Calculations on KMnCl3 in Pnma with HSE06 hybrid DFT yield a calculated band gap E<sub>g</sub> of 4.87 eV. Calculations on CoGa<sub>2</sub>Se<sub>4</sub> in I-4, no. 82 with HSE06 hybrid DFT yield a calculated band gap E<sub>g</sub> of 2.67 eV. Calculations on Ca(NH<sub>3</sub>)<sub>2</sub>Br<sub>2</sub> in C2/m, no. 12 with HSE06 hybrid DFT yield a calculated band gap E<sub>g</sub> of 5.73 eV. With HSE06 hybrid DFT, we obtain for Sr<sub>8</sub>As<sub>5</sub>Cl in I-4, no. 82 a calculated band gap E<sub>g</sub> of 1.82 eV. With r2SCAN+rVV10, we obtain for BaMoO4Cl in C2/m a calculated band gap E<sub>g</sub> of 2.68 eV. With HSE06 hybrid DFT, we obtain for AgMn(PO<sub>4</sub>)<sub>2</sub> in C2/m, no. 12 a calculated band gap E<sub>g</sub> of 1.77 eV. With r2SCAN meta-GGA, we obtain for Pd<sub>2</sub>AgGe<sub>4</sub> in R-3m, no. 166 a calculated band gap E<sub>g</sub> of 0.00 eV. Calculations on Li<sub>2</sub>LaAlH<sub>8</sub> in P-1, no. 2 with HSE06 hybrid DFT yield a calculated band gap E<sub>g</sub> of 2.64 eV. Calculations on Co2Nb4MoSe12 in C2/m with HSE06 hybrid DFT yield a calculated band gap E<sub>g</sub> of 0.00 eV. Calculations on TaNi<sub>2</sub>Se<sub>3</sub> in P2<sub>1</sub>/m, no. 11 with HSE06 hybrid DFT yield a calculated band gap E<sub>g</sub> of 0.00 eV. Calculations on C<sub>14</sub>H<sub>15</sub>ClN<sub>4</sub>O in P-1, no. 2 with HSE06 hybrid DFT yield a calculated band gap E<sub>g</sub> of 4.05 eV. Calculations on Y<sub>3</sub>(SeO<sub>3</sub>)<sub>4</sub>F in P6<sub>3</sub>, no. 173 with HSE06 hybrid DFT yield a calculated band gap E<sub>g</sub> of 6.21 eV.